{"formula": "zincblende Zn0.67Mg0.33O with 4.17% Sr cation substitution", "case": "stress-free, one quasi-random Zn30Mg16Sr2O48 cell", "xc": "HSE06 on r²SCAN+rVV10 geometries", "remark": "not checked against measurements", "energy relative to the wurtzite-type (B4) structure [meV per formula unit]": 33.4}
{"formula": "Ta", "sg": "#136", "case": "Zn diffusing interstitially", "xc": "PBEsol on r²SCAN geometries", "remark": "the same calculation in r2SCAN missed its lab check", "height of the highest saddle point above the substitutional configuration of the diffusing atom [eV]": 3.75}
{"formula": "the reaction Al(CH3)2* → Al(CH3)* + CH3* on Al-terminated NiAl(100)", "xc": "rev-vdW-DF2", "remark": "this method missed its lab check", "activation energy from the adsorbed reactant [eV]": 0.06}
{"formula": "OH-terminated m-ZrO2(-111) (4.5 bridging OH nm⁻²)", "case": "C atom (bonded to 3 H and C) of intact adsorbed RuCpEt(CO)2, coverage 0.75 per nm²", "xc": "HSE06 ΔSCF on r²SCAN+rVV10 geometries", "remark": "its lab check passed, but had no case like this", "C 1s binding energy (referenced to the vacuum level of the adsorbate-free surface, calibrated to one measured line) [eV]": 289.82}
{"formula": "Al2O3 on (001) silicon", "case": "Si atom (bonded to 1 H at 1.59 Å and 3 Si at 2.33 to 2.35 Å; bonded to the added H; 7.0 Å into the Si from the interface) at interstitial H (charge +1; 7.8 Å into the Si from the interface) in a stack", "xc": "hybrid DFT (HSE06)", "remark": "one small model of the interface", "IAO atomic charge of silicon in the electronic ground state [e]": 0.23}
{"formula": "4H-SiC", "sg": "P63mc", "case": "O on C's site next to Sc on Si's site, on the hexagonal site of C and the quasi-cubic site of Si, net spin 0 μB at charge +1 and 1 μB at charge 0", "xc": "DD-r²SCAN + one-dimensional multiphonon theory with HSE06 coupling", "remark": "the carrier changes its orbital on the way; from an extrapolated curve; near or past the s-wave limit, so it only shows fast capture; such values missed their lab check badly, and real capture can be far faster", "electron trapping cross-section at room temperature, direct multiphonon mechanism, trap charge +1 before capture [cm²]": 1.9e-13}
{"formula": "HCOOH* + F* → HCOO* + HF* on Ir(100)", "xc": "rev-vdW-DF2", "TS O···H distance (bond cleavage) [Å]": 1.21, "dTS(H-F), forming bond [Å]": 1.17, "magnitude of the imaginary vibrational wavenumber at the saddle point, slab kept rigid [cm^-1]": 425, "Q_ads^TS (Bader, net) [e]": -1.00, "ΔE_ZPE‡ for the forward reaction [eV]": -0.11}
{"formula": "HCOOH on the cymene-covered Ru(0001) surface (0.6 cymene nm⁻²)", "case": "1.59 nm² cell, cymene: p-cymene", "xc": "optB88-vdW//rev-vdW-DF2", "remark": "the same calculation in rev-vdW-DF2 missed its lab check on clean surfaces", "chemisorption or physisorption energy (negative if bound) [eV]": -0.83}
{"formula": "H-covered Ge(001)-2×1, with its top layer of Si", "case": "band of the bend of SiH bonded to two Ge (mixed with the bend of H bonded to two Si; the lower in wavenumber of 2 such; one mode per cell) at the reacting site after the step H* + H* → H2(g) (with both atoms from the first of two neighbouring top atoms that aren't dimerised (SiH-H and SiH-H); each site atom also has an outer H), 2.6 nm² cell", "xc": "r²SCAN+rVV10", "remark": "not checked against measurements; the product may have lower forms", "infrared band strength per cell for out-of-plane polarisation [km/mol]": 0.0}
{"formula": "protolytic elimination of H2 from SiH2Cl2 + HBr to form SiHBrCl2 in the gas phase", "xc": "transition-state theory with Eckart tunneling on r²SCAN-D4//ωB97X-D3(BJ)", "remark": "the same calculation in ωB97M-V missed its lab check on rates", "log10 of the bimolecular rate constant in cm³/(molecule·s) at 100 °C (high-pressure limit)": -31.0, "log10 of the bimolecular rate constant in cm³/(molecule·s) at 200 °C (high-pressure limit)": -27.2, "log10 of the bimolecular rate constant in cm³/(molecule·s) at 300 °C (high-pressure limit)": -24.6, "log10 of the bimolecular rate constant in cm³/(molecule·s) at 400 °C (high-pressure limit)": -22.8}
{"formula": "bare Pt(111)", "case": "C atom (in C2H5Al; bonded to 3 H and C) of reacted AlEt3 (split into C2H5Al (on Pt) and 2 × C2H5 (on Pt)), coverage 0.94 per nm²", "xc": "r²SCAN on r²SCAN+rVV10 geometries", "remark": "other products may be lower; a charge-transfer final state, so the main line may lie higher", "Bader charge on core-ionised C, counting the hole's positive charge [e]": -1.09, "Bader electrons gained by the adsorbate upon core-hole creation (overestimates the charge transfer)": 0.51}
{"formula": "a-InGaZnO4 obtained at a quenching rate of 3 K ps⁻¹", "case": "In atom (bonded to 5 O; 2.90 Å from the defect) at an O vacancy (charge +2; the missing O was bonded to 1 Ga and 2 Zn; nearest metals Zn at 2.1 Å, Ga at 2.1 Å, Zn at 2.9 Å, In at 2.9 Å and Ga at 3.1 Å)", "xc": "HSE06 on r²SCAN geometries", "remark": "such values missed their lab check, which had only other elements; a learned potential made the glass; includes a lasting rearrangement of the glass", "¹¹⁵In quadrupole coupling C_Q (eQV_zz/h) [MHz]": 181}
{"formula": "amorphous In-Zn-O with In:Zn = 1:1", "case": "90 O atoms, defect-free, quenched sample 7", "xc": "r²SCAN with semicore states", "remark": "such values missed their lab check; a learned potential made the glass", "mean absolute C_Q(¹⁷O) (all sites) [MHz]": 2.87, "mean oxygen-17 quadrupolar coupling magnitude C_Q for the 21 atoms with 3 metal nearest neighbours [MHz]": 4.54, "mean oxygen-17 quadrupolar coupling magnitude C_Q for the 69 atoms with 4 metal nearest neighbours [MHz]": 2.37}
{"formula": "substitutional Sn on an Ga site near the amorphous HfO2/amorphous InGa3Zn2O8 interface", "case": "0.4 Å into the amorphous InGa3Zn2O8 from interface 2, at a site bonded to 4 O", "xc": "TASK", "remark": "one site in one model; one charge is only metastable; the glass itself may hold the carrier; the same calculation in HSE06 missed its lab check", "(+1/0) charge transition level above the a-InGa3Zn2O8 VBM [eV]": 2.92}
{"formula": "hafnium-doped Zn2SnO4 (P4122) with Hf substituting on 3.12% of Zn sites (7.7×10²⁰ cm⁻³)", "case": "periodic array of neutral dopants, site beside 6 O, at the undoped r2SCAN lattice, no spin-orbit coupling", "xc": "DFT (r2SCAN)", "remark": "not checked against measurements", "VBM shift upon doping, with host-core alignment [eV]": -0.015, "VBM spectral weight [%]": 86, "Hf contribution to the valence band maximum [%]": 0.0, "conduction-band shift ΔEc relative to the undoped crystal, aligned at the host cores [eV]": -0.057, "CBM spectral weight [%]": 99, "Hf-projected weight of the conduction-band edge [%]": 0.7}
{"formula": "monoclinic HfO2", "sg": "P21/c", "case": "Al on Hf's site next to Si on Hf's site, charge 0, spin 1/2, about C1 symmetry, nucleus: Hf with 7 O at 2.02 to 2.29 Å, 2.15 Å from the atom with the most spin", "xc": "PBEsol on HSE06 geometries", "remark": "a lower, rearranged state exists; the isotropic part lacks core polarization", "A_iso(¹⁷⁷Hf) [MHz]": -9.96, "axial part (A∥ − A_iso)/2 of the ¹⁷⁷Hf hyperfine tensor [MHz]": 1.33}